DFT results

LuTlPo<sub>2</sub> (R-3m), (11-20) slab, 13.2 Å thick film by DFT-HSE06 (remark: doubtful: it includes the strain energy of another functional's geometry) → surface formation energy 0.39 J m⁻²